Computed values

rev-vdW-DF2 run on Ta(OEt)5 adsorbed on bare Cu(111), intact molecule, surface coverage 0.67 nm^-2 finished: shortest bond from adsorbate Ta to surface Cu = 3.02 Å